Calculated properties

At the PET-OMAD-S (machine-learned potential) level, BeCdSn2P4 (I-4) shows a shear modulus (Hill average) of 33.65 GPa, a Young's modulus (Hill average) of 86.78 GPa, an elastic constant C11 of 97.14 GPa, an elastic constant C12 of 53.57 GPa, an elastic constant C13 of 53.72 GPa and an elastic constant C33 of 102.6 GPa.

At the PET-OMAD-S (machine-learned potential) level, the cesium aluminum selenide CsAlSe2 (C2/c, no. 15) shows a shear modulus (Hill average) of 8.03 GPa, a Young's modulus (Hill average) of 20.19 GPa, a Poisson's ratio (Hill average) of 0.258, a longitudinal speed of sound in a polycrystal of 2.488 km/s, a transverse speed of sound in a polycrystal of 1.421 km/s and an elastic Debye temperature of 146.3 K.

At the PET-OMat-S (machine-learned potential) level, Rh8CoNi (P2/m) shows a shear modulus (Hill average) of 131.8 GPa, a Young's modulus (Hill average) of 329.2 GPa, a highest zone-centre vibration of the computed cell of 253.4 cm⁻¹, an energy of mixing from Rh4Co and Rh4Ni in the R-3m structure of -0.151 meV/atom, a Poisson's ratio (Hill average) of 0.249 and a longitudinal speed of sound in a polycrystal of 5.841 km/s.

According to PET-OMAD-S (machine-learned potential), HfZr3C2N2 (Cmmm) has a shear modulus (Hill average) of 155.9 GPa, a Young's modulus (Hill average) of 382.5 GPa, a Poisson's ratio (Hill average) of 0.227, a longitudinal speed of sound in a polycrystal of 7.147 km/s, a transverse speed of sound in a polycrystal of 4.250 km/s and an elastic Debye temperature of 609.8 K.

At the SevenNet-0 (machine-learned potential) level, the lead cadmium sulfide PbCd5S6 (R3, no. 146) shows a shear modulus (Hill average) of 12.10 GPa, a Young's modulus (Hill average) of 33.44 GPa, an elastic constant C11 of 64.76 GPa, an elastic constant C12 of 40.50 GPa, an elastic constant C13 of 37.85 GPa and an elastic constant C33 of 63.79 GPa.

At the MACE-MPA-0 (machine-learned potential) level, intermetallic Ti3Ni2Ga (P4/mmm, no. 123) shows a shear modulus (Hill average) of 36.89 GPa, a Young's modulus (Hill average) of 101.0 GPa, an elastic constant C11 of 150.0 GPa, an elastic constant C12 of 102.8 GPa, an elastic constant C13 of 122.1 GPa and an elastic constant C33 of 172.9 GPa.

According to PET-OMat-S (machine-learned potential), the barium gold indium silicide BaAuIn2Si (I4mm, no. 107) has a shear modulus (Hill average) of 25.73 GPa, a Young's modulus (Hill average) of 65.94 GPa, an elastic constant C11 of 71.90 GPa, an elastic constant C12 of 31.43 GPa, an elastic constant C13 of 41.28 GPa and an elastic constant C33 of 85.40 GPa.

According to EAM (force field), ordered TaW0.5Mo1.5 (Amm2, no. 38) has a shear modulus (Hill average) of 105.6 GPa, a Young's modulus (Hill average) of 277.7 GPa, a Poisson's ratio (Hill average) of 0.315, a longitudinal speed of sound in a polycrystal of 5.270 km/s, a transverse speed of sound in a polycrystal of 2.737 km/s and an elastic Debye temperature of 359.2 K.

According to MACE-MPA-0 (machine-learned potential), TaLi3Se2Te2 (Cmm2, no. 35) has a shear modulus (Hill average) of 6.83 GPa, a Young's modulus (Hill average) of 17.65 GPa, a Poisson's ratio (Hill average) of 0.292, a longitudinal speed of sound in a polycrystal of 2.482 km/s, a transverse speed of sound in a polycrystal of 1.345 km/s and an elastic Debye temperature of 138.2 K.

At the SevenNet-l3i5 (machine-learned potential) level, the sodium silver aluminum fluoride NaAgAlF6 (C2, no. 5) (remark: doubtful) shows a shear modulus (Hill average) of 14.44 GPa, a Young's modulus (Hill average) of 38.32 GPa, a Poisson's ratio (Hill average) of 0.327, a longitudinal speed of sound in a polycrystal of 3.950 km/s, a transverse speed of sound in a polycrystal of 2.003 km/s and an elastic Debye temperature of 277.8 K.

According to CAM-B3LYP, ZnGePSb (Cc, no. 9) has a shear modulus (Hill average) of 47.20 GPa, a Young's modulus (Hill average) of 115.0 GPa, a highest zone-centre vibration of the computed cell of 378.0 cm⁻¹, a Poisson's ratio (Hill average) of 0.218, a longitudinal speed of sound in a polycrystal of 5.106 km/s and a transverse speed of sound in a polycrystal of 3.065 km/s.

At the DFT (PBEsol) level, Na2HgGeSSe3 (Cm) shows a shear modulus (Hill average) of 9.52 GPa, a Young's modulus (Hill average) of 25.70 GPa, a highest zone-centre vibration of the computed cell of 351.9 cm⁻¹, a Poisson's ratio (Hill average) of 0.349, a longitudinal speed of sound in a polycrystal of 2.914 km/s and a transverse speed of sound in a polycrystal of 1.402 km/s.

According to vdW-DF-cx, Pb2SrO2Cl2 (C2/m, no. 12) has a shear modulus (Hill average) of 12.93 GPa, a Young's modulus (Hill average) of 33.38 GPa and a Poisson's ratio (Hill average) of 0.291.

According to PBEsol+D3, LiCa2AsO (P4/mmm) has a shear modulus (Hill average) of 57.73 GPa, a Young's modulus (Hill average) of 135.9 GPa, an elastic constant C11 of 164.1 GPa, an elastic constant C12 of 33.02 GPa and an elastic constant C13 of 29.74 GPa.

According to MACE-MPA-0 (machine-learned potential), the potassium calcium bismuth iodide KCaBiI6 (P312, no. 149) has a shear modulus (Hill average) of 3.08 GPa, a Young's modulus (Hill average) of 8.18 GPa, an elastic constant C11 of 17.11 GPa, an elastic constant C12 of 9.10 GPa, an elastic constant C13 of 4.75 GPa and an elastic constant C33 of 7.67 GPa.

At the SevenNet-0 (machine-learned potential) level, intermetallic ZrTa2Al4 (I4/mmm, no. 139) shows a shear modulus (Hill average) of 21.98 GPa, a Young's modulus (Hill average) of 62.40 GPa, an elastic constant C11 of 181.2 GPa, an elastic constant C12 of 125.9 GPa, an elastic constant C13 of 101.5 GPa and an elastic constant C33 of 157.7 GPa.